First-principles data

| crystal | symmetry | case | method | largest atomic spin magnetic moment [Bohr magnetons] |
|---|---|---|---|---|
| Na2FeO3 (sodium iron oxide) | Cmc21 | (001) plane strained biaxially by +0.5% | PBE0 | 3.287 |
| Rb3Co2NiF9 (rubidium cobalt nickel fluoride) | R-3m | - | DFT-r2SCAN | 2.740 |